According to HSE06's gap, shifted by Allen-Heine-Cardona theory (r²SCAN) and a learned potential's expansion (of a structure that only it relaxed), chalcopyrite MgSnP2 has an E_g (300 K, r2SCAN phonons) of 1.89 eV.